Computed values

Calculations on Al5GaCo6 in No. 65 (ε_biax = +1% in the (001) plane, all other strains zero) with HSE yield a calculated E_gap of 0.00 eV. Calculations on Ti10B5CSi4 in Pm (+1% uniaxial strain along [100], other dimensions held) with HSE yield a calculated E_gap of 0.00 eV. With SCAN0, we obtain for In2ZrCl6 in P-31m (at 1.5 GPa) a calculated E_gap of 3.52 eV. With HSE, we obtain for Hg3S2Te in No. 44 a calculated E_gap of 0.00 eV.